crystal, symmetry, case, functional, remark, result, lab value
BaSi2Zn2 (100), "I4/mmm, No. 139", 6.7 Å film, PBEsol, -, DOS within ~0.2 eV of EF 0.397 states/eV per atom, -
AcSe2Tl (11-20), "R-3m, No. 166", 13.5 Å film, HSE06, -, electron affinity 2.2 eV, -
CaPt4Au8, C2/m, -, PBEsol, -, DOS within ~0.4 eV of EF 0.470 states/eV per atom, -
paratellurite (tellurium dioxide), -, "point defect H_O, 1 in 16", HSE06, -, computed widest band gap in the vicinity of the Fermi level 1.744 eV; computed electronic gap between occupied and empty levels 1.296 eV; M_tot per cell 1 μB; maximum spin magnetic moment on a single atom 0.136 μB, "undoped TeO2 (α, P41212): optical gap = 3.75 eV"
MgS3Te3Zn5, "P3m1, No. 156", "neutral point defect V_S (site 1 of 3), 36-atom cell, from the pure elements", r2SCAN+D4, -, defect formation enthalpy ΔHf 4.0 eV, -
Na2CuAs, Cmcm, "neutral Cu vacancy, 32-atom cell", r2SCAN, -, "avg. 1NN radial relaxation around the defect (+ outward, − inward) 0.053 Å; largest displacement magnitude among host-lattice atoms 0.110 Å", -
AlPt6Y2, -, "thin (001)-oriented layer, about 12 Å thick (on the ordered crystal's own axes), with Au for the outermost Pt", MS1, doubtful, DOS within ~0.2 eV of EF 0.475 states/eV per atom, -
MoSi4Ti3 (110), "Cmc21, No. 36", 11.7 Å film, PBEsol, -, E_surf 2.3 J m-2, -
Ti3W2Zn (110), "P4/mmm, No. 123", 6.7 Å film, r2SCAN+SOC, doubtful: it includes the strain energy of another functional's geometry, E_surf 2.4 J m-2, -
Ni2RuW, "P4/mmm, No. 123", "point defect Ir_Ru, 1 in 8", r2SCAN, -, DOS within ~0.4 eV of EF 0.731 states/eV per atom, -
TaTiW2 (010), "Imm2, No. 44", 4.5 Å film, PBEsol, -, work function 4.6 eV, -
Ba3Cu3Si2, "R-3m, No. 166", "neutral point defect V_Ba (14-fold site), 32-atom cell", HSE06, -, DOS within ~0.4 eV of EF 0.287 states/eV per atom, -
YHBrI, -, "neutral Br vacancy in a sheet, 36-atom cell", HISS, "doubtful: differences from other cells or methods may come from unequal k-meshes, smearings or other settings", maximum spin magnetic moment on a single atom 0.054 μB, -
Ge6SSeTe4, "Pm, No. 6", "neutral point defect Se_Ge (next to 1 S), 24-atom cell", r2SCAN, -, computed electronic gap between occupied and empty levels 0.176 eV, -
Al2As2GaP, "Immm, No. 71", -, PBEsol, -, bulk modulus B0 92 GPa, -
ClCu6InO8, "Fm-3m, No. 225", "neutral point defect V_O, 32-atom cell, from the pure elements", r2SCAN, -, defect formation enthalpy ΔHf 2.4 eV, -
Ag2GeHgS3Se (010), "Cm, No. 8", 15.9 Å film, HISS+SOC, -, computed band gap 2.1 eV, -
ordered Sn0.5Ge0.5, "Cm, No. 8", "neutral point defect V_Ge (next to 2 Ge and 2 Sn), 36-atom cell", r2SCAN+SOC, -, DOS within ~0.4 eV of EF 0.217 states/eV per atom, -
AlGa2Ni4Pd, "P4/mmm, No. 123", -, PET-OMat-S (machine-learned potential), -, "E_mix (ref. Ni4PdAl3 and Ni4PdGa3, both P4/mmm) -5.205 meV/atom", -
Cs2I6Th, "P-3m1, No. 164", -, HSE06, -, computed minimum direct band gap 4.068 eV, -
Cr3Si-type Mo3Pt, -, -, LDA, -, DOS within ~0.4 eV of EF 1.018 states/eV per atom, -
BaIn3Pt (100), "I4mm, No. 107", 9.5 Å film, v2-sregTM, -, DOS within ~0.2 eV of EF 0.554 states/eV per atom, -
OSiZr3, "Cmcm, No. 63", -, r2SCAN, -, unit cell dimension a 3.507 Å; cell parameter along the b axis 11.06 Å; lattice constant c 8.507 Å; theoretical density 6.398 g/cm³; mean nearest-neighbour (NN) spacing 2.377 Å; min. internuclear distance 2.224 Å, -
Co3Rh (311), "Pm-3m, No. 221", 5.4 Å film, BLYP, -, magnetization M 1.6 μB/atom, -